Crystal & Space group & Case & Method & Work function [eV] \\
\hline
V6TcRh(211) surface & I4/mmm & - & r2SCAN & 3.86 \\
Sr2FeMoO6 (strontium ferromolybdate) & Fm-3m & (110) surface & r2SCAN & 3.97 \\
Zr3In(100) surface & I4/mmm & - & r2SCAN & 3.82 \\
TaPt5Si(001) surface & P4/mmm & - & r2SCAN & 5.23 \\